- K2(IO3)(NO3) in R3, no. 146: r2SCAN, of the electrons alone, at long wavelengths refractive index (RI) 1.557, birefringence Δn 0.174
- KYTe2 in R-3m, no. 166: r2SCAN electronic part of the relative permittivity (εel) 5.90